DFT results

C4H20B4Cl2N2O6 (P-1), at 2 GPa by r2SCAN+D4 -> computed minimum direct energy gap 4.327 eV
Be2 Mg3 Se3 Te2 (R3m, rhombohedral), at 4 GPa by PBEsol -> V/N 18.9 Å3/atom